Simulation summary

LiGe2N3 in Cmc21, neutral Ge vacancy, 36-atom cell, from the pure elements by PBEsol -> E_f 9.03 eV
ordered In0.5Ga0.5P0.5As0.5 in P3m1, silicon on the gallium site (SiGa) (next to 4 As), 1-in-9 replacement by PBEsol -> calculated HOMO-LUMO gap 0.000 eV
CdAlGaSe4 in I-4 by r2SCAN -> effective mass of electrons 0.19 mₑ
Li3As in P6/mmm, (11-20)-oriented surface, 6.8-Å-thick slab by PBE -> ionisation energy 3.94 eV
CaPd2As2 in I4/mmm, (100) surface, 4.3 Å film by PBEsol -> electronic density of states near the Fermi level (within about 0.2 eV) 0.380 states/eV per atom
black As, nanosheet, 3-layer by rSCAN -> electronic density of states near the Fermi level (within about 0.2 eV) 0.052 states/eV per atom
CsCl-type AlPt, (110)-oriented surface, 13.0-Å-thick slab by PBE (remark: doubtful: it includes the strain energy of another functional's geometry) -> E_surf 1.06 J/m²
NiSi in Pmmn, (010)-oriented surface, 6.5-Å-thick slab by LDA (VWN) -> density of states at the Fermi energy 0.322 states/eV per atom